Compound & Space group & Functional & r2SCAN resistivity of a square wire of width 8 nm at 300 K, including any spin-orbit correction [μΩ cm] & Drude relaxation time at 300 K (r2SCAN, with any spin-orbit correction) [fs] & Ziman resistivity ρ$_{e}$-ph at T = 77 K (r²SCAN plus SOC correction, if any) [μΩ cm] & Plasma frequency (r2SCAN, with any SOC correction) [eV] & Relative increase in electron-phonon resistivity with temperature at 300 K in r²SCAN (spin-orbit correction included, if any) [% per K] & ρ$_{max}$/ρ$_{min}$ over directions (r2SCAN, SOC-corrected where applicable) \\
\hline
Ti2Ge & P-62m & r²SCAN & 22.1 & 19.3 & 3.71 & 2.66 & 0.391 & 5.67 \\